First-principles data

V2MgO2F8, neutral v_F (site 2 of 3) in a sheet, 26-site supercell
functional: PBEsol
net spin moment of the cell: 1 μB
largest spin moment on one atom: 0.326 μB

CdMg2TeO6 (R3), neutral V_Cd, 40-site supercell
functional: r²SCAN
net spin moment of the cell: 2 μB
largest spin moment on one atom: 0.403 μB

1T-PtS2 (P-3m1), Na substituting for Pt, 1 in 9
functional: LDA
remark: doubtful
net spin moment of the cell: 0.481 μB
largest spin moment on one atom: 0.063 μB

γ-Ge3N4 (Fd-3m), Na substituting for Ge (6-fold site), 1 in 12
functional: r²SCAN
net spin moment of the cell: 3 μB
largest spin moment on one atom: 0.405 μB

IrLiNa2Cl6 (R3), neutral Na_i, 40-site supercell
functional: TM
remark: doubtful
net spin moment of the cell: 0.002 μB
largest spin moment on one atom: 0.000 μB

Rb3NiF7 (P4/mbm), O substituting for F (6-fold site), 1 in 28
functional: r²SCAN
net spin moment of the cell: 1 μB

ZrTi2GeO8 (Cmm2), neutral Ti vacancy (site 1 of 2), 48-atom cell
functional: r²SCAN
net spin moment of the cell: 2 μB
largest spin moment on one atom: 0.724 μB

CdS (R3m), Bi_S (site 3 of 3), 1 out of 12
functional: PBEsol
remark: doubtful: the moment doesn't fit the electron count, so bands are partly filled on this k-mesh
net spin moment of the cell: 0.556 μB
largest spin moment on one atom: 0.154 μB

beta-MgMoO4 (C2/m), Hf substituting for Mo (site 1 of 2), 1 in 4
functional: r²SCAN
net spin moment of the cell: 2 μB
largest spin moment on one atom: 0.411 μB

MoCs2F6 (P-3m1), neutral H_i, 27-site supercell
functional: vdW-DF2
net spin moment of the cell: 7 μB
largest spin moment on one atom: 1.994 μB

Cu2ZnSnS4 (I-42m), Rh substituting for Zn, 1 in 4
functional: r²SCAN
remark: doubtful: the run may have ended in a false, metastable or unconverged electronic or spin state
net spin moment of the cell: 0.185 μB
largest spin moment on one atom: 0.112 μB

Cu8Ti (I4/mmm), Mn_Cu (next to 10 Cu and 2 Ti), 1 out of 24
functional: HSE06
remark: doubtful
net spin moment of the cell: 0.482 μB

TaCl4 (C2/m), neutral Cl vacancy (site 1 of 3), 40-atom cell
functional: PBEsol
net spin moment of the cell: 1 μB
largest spin moment on one atom: 0.464 μB

Fe (Fm-3m), Li substituting for Fe, 1 in 27
functional: PBEsol
remark: doubtful: the cells may be in different spin or electronic states, so their differences needn't come from the stated change
net spin moment of the cell: 7.156 μB

Hg2PCl2 (C2/m), Ag_Hg (next to 1 Cl and 1 P), 1 out of 12
functional: LDA
remark: doubtful: the moment doesn't fit the electron count, so bands are partly filled on this k-mesh
net spin moment of the cell: 0.778 μB
largest spin moment on one atom: 0.200 μB

GeCu2O4 (C2/c), Fe_Ge, 1 out of 4
functional: PBEsol
remark: doubtful: the cell isn't fully relaxed
net spin moment of the cell: 0.000 μB
largest spin moment on one atom: 2.176 μB

AlGaCu2O4 (Pmma), neutral Cu_Ga, 32-site supercell
functional: r²SCAN
net spin moment of the cell: 2 μB
largest spin moment on one atom: 0.894 μB

NaBC (P63/mmc), Sr substituting for Na, 7.14% Sr
functional: HSE06
remark: doubtful
net spin moment of the cell: 0.000 μB
largest spin moment on one atom: 0.000 μB

In6NP3As2 (Pm), neutral V_In (site 5 of 6), 24-site supercell
functional: LDA
remark: doubtful
net spin moment of the cell: 0.331 μB
largest spin moment on one atom: 0.093 μB

Bi3SbSTe5 (Cm), neutral V_Bi (site 2 of 3), 30-site supercell
functional: rVV10
remark: doubtful
net spin moment of the cell: 0.963 μB

RhLi2K2O4 (C2/m), Na_Li, 12.5% Na doping
functional: optB88-vdW
net spin moment of the cell: 4 μB
largest spin moment on one atom: 0.654 μB

Si2CN4 (Aea2), Rh_Si, 25% Rh doping
functional: PBEsol
net spin moment of the cell: 0.984 μB
largest spin moment on one atom: 0.387 μB

kyanite (Al2SiO5) (P-1), Cu_Si (site 2 of 2), 1 out of 8
functional: MS-PBEl
net spin moment of the cell: 3 μB
largest spin moment on one atom: 1.079 μB

SnGe2Si5 (Pmm2), neutral V_Ge (site 1 of 2), 32-site supercell
functional: HSE06
remark: doubtful
net spin moment of the cell: 0.250 μB
largest spin moment on one atom: 0.037 μB

BiCrS3 (P-1), Sn substituting for Bi, 1 in 6
functional: B3PW91
net spin moment of the cell: 17 μB
largest spin moment on one atom: 3.069 μB

Li4Sr3Ge2N6 (C2/m), C substituting for N (5-fold site), 1 in 18
functional: PBEsol
net spin moment of the cell: 1 μB
largest spin moment on one atom: 0.370 μB

α-As2Te3, Ta_As (6-fold site), 1 out of 12
functional: r2SCAN+D3(BJ)
remark: doubtful: the moment doesn't fit the electron count, so bands are partly filled on this k-mesh
net spin moment of the cell: 1.25 μB
largest spin moment on one atom: 0.728 μB

beta-Si3N4 (P63/m), Rh_Si, 1 out of 18
functional: MS-B86bl
net spin moment of the cell: 0.999 μB
largest spin moment on one atom: 0.513 μB

SnSrS3 (Cmcm), As_S (5-fold site), 1 out of 18
functional: r2SCAN+rVV10
net spin moment of the cell: 1 μB
largest spin moment on one atom: 0.492 μB

open-framework Si (Si24) (Cmcm), Ir_Si (site 3 of 3), 1 out of 60
functional: optB86b-vdW
remark: doubtful: the moment doesn't fit the electron count, so bands are partly filled on this k-mesh
net spin moment of the cell: 0.545 μB
largest spin moment on one atom: 0.110 μB

PdZrAs (P63/mmc), Ti_Zr (site 1 of 2), 1 out of 16
functional: MS-B86bl
remark: doubtful: the moment doesn't fit the electron count, so bands are partly filled on this k-mesh
net spin moment of the cell: 0.547 μB
largest spin moment on one atom: 0.765 μB

Cd5ZnS6 (R3), neutral Cd vacancy (site 3 of 3), 24-atom cell
functional: r²SCAN
remark: doubtful: the moment doesn't fit the electron count, so bands are partly filled on this k-mesh
net spin moment of the cell: 1.734 μB
largest spin moment on one atom: 0.272 μB